r2SCAN + spin-orbit coupling + a Boltzmann size-effect model gives Ca2Pt2Cd [Immm] (averaged over orientations, single crystal with fully diffuse surfaces) (remark: not checked against measurements; its bulk resistivity comes from a calculation that missed its lab check) a resistivity of a 5 nm wide square wire at 295 K of 47.5 μΩ·cm, a resistivity of a 10 nm wide square wire at 295 K of 29.9 μΩ·cm, a resistivity of a 20 nm wide square wire at 295 K of 21.0 μΩ·cm and a resistivity of a 50 nm wide square wire at 295 K of 15.7 μΩ·cm.
RPBE + a Boltzmann size-effect model gives Lu₂Au₂In [#127] ((001)-oriented single crystal, current in the (001) plane at 90° to [100], completely diffuse boundary scattering at the surfaces) (remark: not checked against measurements; its bulk resistivity comes from a calculation that missed its lab check; the phonons aren't converged; the lattice has imaginary phonons at 295 K in one or more functionals) a resistivity of a 5 nm wide square wire at 295 K of 89.4 μΩ·cm, a resistivity of a 10 nm wide square wire at 295 K of 71.9 μΩ·cm and a resistivity of a 20 nm wide square wire at 295 K of 63.2 μΩ·cm.
r2SCAN + a Boltzmann size-effect model gives CaAu₂ [#74] ((110)-oriented single crystal, current in the (110) plane at 90° to [11̄1], completely diffuse boundary scattering at the surfaces) (remark: not checked against measurements; its bulk resistivity comes from a calculation that missed its lab check) a resistivity of a 5 nm wide square wire at 295 K of 50.7 μΩ·cm, a resistivity of a 10 nm wide square wire at 295 K of 31.9 μΩ·cm and a resistivity of a 20 nm wide square wire at 295 K of 22.5 μΩ·cm.
r2SCAN + a Boltzmann size-effect model gives Ta3B4 [Immm] ((111) top surface, current in that plane and perpendicular to [1-10], single crystal with fully diffuse surfaces) (remark: not checked against measurements; its bulk resistivity comes from a calculation that missed its lab check) a resistivity of a 5 nm wide square wire at 295 K of 35.6 μΩ·cm, a resistivity of a 10 nm wide square wire at 295 K of 23.2 μΩ·cm and a resistivity of a 20 nm wide square wire at 295 K of 16.9 μΩ·cm.